First-principles data

| formula | system | method | remark | result |
|---|---|---|---|---|
| α-cristobalite SiO$_2$(101) with a single-silanol density of 4.9 nm⁻² | reaction O-TiBr3* + H2O → O-TiBr2(OH)* + HBr (co-reactant's ligand exchange; following O-H* + TiBr4 → O-TiBr3* + HBr; the grafted Ti is bonded to one O of the surface), simulation cell of area 1.63 nm² | HSE06-D3(BJ)//r2SCAN+rVV10 with a CCSD(T) cluster correction | not checked against measurements | E(pre-reaction complex) − E(surface) − E(gas-phase reactant) -0.99 eV; final-state energy with the by-product desorbed, referenced to the isolated reactants 0.08 eV; reaction energy ΔE from non-interacting reactants to adsorbed products, desorption not included -0.31 eV; desorption energy of the gas-phase product 0.39 eV |
| slab of Ge(100)-(2×1) with one SH and one H bonded to every dimer, SH lining one side of the row and H the other | etch step (*Ge)2(*GeH)Ge(SH) + HBr(g) → (*Ge)2(*GeH)GeBr + H2S(g) (HBr replacing SH), at the Ge coordinated before reaction to one S (2.27 Å) and three Ge (2.45, 2.46, 2.51 Å), the 2.27 Å bond breaking, 1.28 nm² cell | HSE06-D3(BJ)//r2SCAN+rVV10 | not checked against measurements | E$_{ads}$ = E(surface + reactant) − E(surface) − E(reactant) -0.44 eV; ΣE(isolated products) − ΣE(isolated reactants) -0.38 eV; adsorbed product complex energy with respect to the isolated reactants -0.64 eV; desorption energy of the gas-phase product 0.26 eV |
| slab of Si(110) whose top-layer atoms are each capped with one H | etch step (*Si)(*SiH)2SiI + I2(g) → (*Si)(*SiH)SiI2 + *SiHI (I2 breaking the Si-Si chain bond), in-plane cell area of 1.25 nm² | rev-vdW-DF2//r2SCAN+rVV10 | not checked against measurements | E$_{ads}$ = E(surface + reactant) − E(surface) − E(reactant) -0.50 eV; product energy minus the sum of the isolated reactant energies 1.34 eV; energy of reaction from isolated reactants to product at the most favorable site sampled 0.71 eV |
| β-Si$_3$N$_4$(0001) with respective NH$_2$ and NH surface densities of 6.0 and 6.0 nm⁻² | reaction N-H* + Y(MeCp)3 → N-Y(MeCp)2* + MeCpH (first ligand exchange), simulation cell of area 1.50 nm² | HSE06-D3(BJ)//r2SCAN+rVV10 with a ωB97M-V cluster correction | not checked against measurements | E(pre-reaction complex) − E(surface) − E(gas-phase reactant) -1.20 eV; final-state energy with the by-product desorbed, referenced to the isolated reactants 0.44 eV; reaction energy ΔE from non-interacting reactants to adsorbed products, desorption not included -0.15 eV; desorption energy of the gas-phase product 0.60 eV |